Computed values

| Compound | Symmetry | Case | Theory | Remark | Result |
|---|---|---|---|---|---|
| WV3Ti2 | R-3m | - | PET-OMAD-S (machine-learned potential) | - | volume per atom 14.9 Å³ per atom |
| Cd4RbP2As | R-3m | neutral Rb monovacancy, 32-atom cell, from the pure elements | PET-OMat-S (machine-learned potential) | - | formation energy E_f 1.63 eV |
| SnAu3Ag | C2/c | - | r2SCAN | doubtful: this method may have relaxed the cell to another structure than the given one | DOS near EF (about ±0.4 eV) 0.279 states/eV per atom |
| NbTiSi2As2 | P4mm | - | r2SCAN | - | DOS near EF (about ±0.4 eV) 0.291 states/eV per atom |
| CuAg2Mg | Fm-3m | (1 1 0) facet, 11.1 Å film | rev-vdW-DF2 | - | calculated bandgap 0.00 eV |
| SnPb3SeTe3 | Pmm2 | - | PBEsol | - | calculated energy of the lowest unoccupied state relative to the highest occupied state 0.076 eV; calculated max. energy gap near EF 0.293 eV |
| NiFe3Mn3 | R3m | - | PBEsol+DMFT | - | largest screened d-shell local moment in the paramagnetic phase 1.772 μ_B; max. instantaneous d moment 2.589 μ_B |
| Ta2NbN3 | P63/mmc | neutral N vacancy (next to 6 Ta), 48-atom cell, from the pure elements | MACE-MPA-0 (machine-learned potential) | - | formation energy E_f 2.59 eV |
| TaNiO4 | I41md | (1 1 0) facet, 9.3 Å film | N12-SX | - | electron affinity 6.36 eV |
| Al5W | P6322 | Ru dopant on a W site, 1 in 6 | r²SCAN+rVV10 | - | DOS near EF (about ±0.4 eV) 0.211 states/eV per atom |
| MnTi4Se8 | R-3m | - | PBEsol | - | DOS near EF (about ±0.4 eV) 0.545 states/eV per atom; near-EF spin polarization 1.73 %; largest atomic spin magnetic moment 4.022 μ_B |
| Zn3BeTe4 | I-42m | (1 0 0) facet, 11.9 Å film | HSE06 | - | calculated min. direct gap 1.825 eV |
| Al6Cu2CoRh | P3m1 | neutral antisite Rh on the Al sublattice (next to 6 Al, 3 Co, 1 Cu and 1 Rh), 30-atom cell | r2SCAN | - | average nearest-neighbor outward relaxation at the defect site -0.030 Å; greatest distance moved by any host atom 0.128 Å |
| Ni10PdCo | Imm2 | neutral antisite Pd on the Ni sublattice (site 6 of 7), 36-atom cell | PBEsol | - | DOS near EF (about ±0.4 eV) 1.503 states/eV per atom; near-EF spin polarization -68.44 %; cell spin magnetic moment 25.03 μ_B; largest atomic spin magnetic moment 1.810 μ_B |
| MoWTaP3 | R3 | Ti dopant on a Ta site, 1 in 4 | PBEsol | - | substitution energy E_sub -0.73 eV |
| Al2Fe3B2 | Cmmm | (1 1 0) facet, 5.7 Å film | r2SCAN | doubtful: it includes the strain energy of another functional's geometry | surface formation energy 2.76 J/m^2 |
| Cu2Co5Ru | P-6m2 | Ni dopant on a Cu site, 25% Ni | HSE06 | doubtful: the cells may be in different spin or electronic states, so their differences needn't come from the stated change | DOS near EF (about ±0.4 eV) 0.367 states/eV per atom; near-EF spin polarization -29.13 %; cell spin magnetic moment 22.17 μ_B; largest atomic spin magnetic moment 2.133 μ_B |
| InAu2Sr | R-3m | Sn dopant on an In site, 1 in 8 | HSE06 | - | DOS near EF (about ±0.4 eV) 0.395 states/eV per atom |
| Sn2InPd8 | Immm | - | HSE06 | - | DOS near EF (about ±0.4 eV) 0.251 states/eV per atom |
| In6O | R-3m | N dopant on an O site, 1 in 4 | r2SCAN | - | DOS near EF (about ±0.4 eV) 0.346 states/eV per atom |
| Ru5MnLa3Sb6 | P2 | far pair | PBEsol | - | DOS near EF (about ±0.4 eV) 0.746 states/eV per atom; near-EF spin polarization -13.04 %; cell spin magnetic moment 4.937 μ_B; largest atomic spin magnetic moment 2.821 μ_B |
| InSc3Y2N6 | C2 | neutral Sc monovacancy (site 2 of 3), 36-atom cell | r²SCAN+D3(BJ)-ATM | doubtful: the moment doesn't fit the electron count, so bands are partly filled on this k-mesh | cell spin magnetic moment 2.615 μ_B; largest atomic spin magnetic moment 0.395 μ_B |
| TlK | Cmce | neutral Tl monovacancy (10-fold site), 24-atom cell | r2SCAN | doubtful: a label or description may not fit the structure that was computed | average nearest-neighbor outward relaxation at the defect site -0.070 Å; greatest distance moved by any host atom 1.250 Å |
| Mg3AgZn8 | P3m1 | neutral Zn vacancy (site 2 of 4), 36-atom cell, from the pure elements | BEEF-vdW | - | formation energy E_f 0.31 eV |
| Bi4ZnMgCa2 | I-4m2 | - | PBEsol | doubtful | DOS near EF (about ±0.4 eV) 0.189 states/eV per atom |
| In3Hf5 | P4/mmm | (1 1 0) facet, 4.3 Å film | r²SCAN+D3(BJ) | - | WF 4.08 eV |
| CuIn3As2Te2 | P-4m2 | Hg substituting for Cu, 1 in 4 | r2SCAN | - | a 4.433 Å; c lattice constant 12.35 Å; average distance from the dopant site to its 4 nearest neighbors 2.834 Å; lattice volume change on a per-atom basis 2.849 % |
| RhAgRb2Cl6 | Fm-3m | - | r2SCAN | - | electron effective mass m* 0.46 m0 |
| AlYGe | I4/mmm | - | TM | - | DOS near EF (about ±0.4 eV) 0.425 states/eV per atom |
| LiNbO3-type ULiO3 | - | - | PBEsol+SOC | - | largest atomic spin magnetic moment 0.777 μ_B; maximum on-site orbital magnetic moment (absolute value) 1.032 μ_B |
| Al3InP3As | Cm | (0 1 0) facet, 6.0 Å film | r²SCAN+D3(BJ)-ATM | - | surface formation energy 1.07 J/m^2 |
| AlGa3N4 | R3m | neutral Ga monovacancy (site 2 of 3), 32-atom cell, from the pure elements | LDA | doubtful: it includes the strain energy of another functional's geometry | formation energy E_f 8.17 eV |